Computed values

Q: What does rev-vdW-DF2 give for the dissociation of IrO(chd)* into IrO* and chd* on Ir(100) (chd: 1,3-cyclohexadiene) (remark: the barrier may be far too high, as the path may not begin at the reactant's lowest pose; DFT didn't follow the whole path; the saddle is mainly another motion than the bond's breaking)?
A: The breaking Ir-C bond distance at the TS is 2.71 angstrom, the abs(ν_imag) at the TS, rigid slab is 113 1/cm, the net Bader charge on the adsorbate in the activated complex is -0.59 e and the ΔE_ZPE‡ for the forward reaction is -0.04 eV.